Calculated properties

Calculations on Na3ErCl6 (P21/c) with r2SCAN+rVV10 yield an electrons per atom (filled shells, Er 5d) of 1.7, an electrons per atom (filled shells, Cl 3p) of 5.6 and a band centre from the valence band top (filled shells, Cl 3p) of -1.09 eV.